* reaction Si3H8* → SiH3SiHSiH3* + H* on Ni/Si-terminated NiSi(111) with 1.9 dmap (1-dimethylamino-2-propoxide) per nm² preadsorbed, 1.54 nm² cell, dmap: 1-dimethylamino-2-propoxide: optB88-vdW//rev-vdW-DF2 (remark: not checked against measurements; an adsorbed state may be short-lived; it may split as it lands; the layer rearranges into a lower form than its reference; the layer has a lower arrangement that the search missed) energy change of the surface reaction, each species adsorbed on its own -0.75 eV
* amorphous oxide of In and Zn in the atomic ratio 2:1, O atom (neighbours Zn at 1.92 Å (which has 4 O), Zn at 2.02 Å (5 O), In at 2.15 Å (5 O), In at 2.23 Å (6 O)), quenched sample no. 7, free of defects: HSE06 ΔSCF on r2SCAN geometries (remark: not checked against measurements; a learned potential made the glass) O 1s core-level shift (CLS) from the mean O binding energy in the pristine film 0.37 eV